Sr2ZnSnN2 [P4mm]
functional: r²SCAN
average volume per atom: 19.5 A^3/atom

Ir5Pd2 [R-3m], (0001) facet
functional: r²SCAN
remark: on (0001), with the saddle 0.18 eV below the gas
Ea(H2(g) dissociative adsorption, r2SCAN): 0 eV